Compound & Case & Functional & Remark & Result \\
\hline
γ-InSe (R3m) with 6.25 % of the Se atoms substituted by N, i.e. 1.1×10²¹ N per cm³ & bulk layered crystal, periodic array of neutral dopants, site beside 3 In (in its layer's upper half, along z), at the undoped r2SCAN+rVV10 lattice, a competing form, moved to the site beside 3 In (in its layer's lower half, along z), site symmetry 3m & r2SCAN+rVV10 & not checked against measurements & energy with respect to the energetically favoured geometry of site symmetry 3m 0.01 eV; average N nearest-neighbor distance 2.173 Å; deviation of the nitrogen position from the ideal site 0.65 Å; total magnetization per dopant atom 0.98 Bohr magnetons \\
3C-SiC:S (F-43m, [S] = 1.5×10²¹ cm⁻³, 3.12% of Si sites) & periodic array of neutral dopants, at the undoped r2SCAN lattice, a competing form, site symmetry -43m & r²SCAN & not checked against measurements & energy with respect to the energetically favoured geometry of site symmetry 3m 0.34 eV; average S nearest-neighbor distance 1.825 Å; deviation of the sulfur position from the ideal site 0.00 Å \\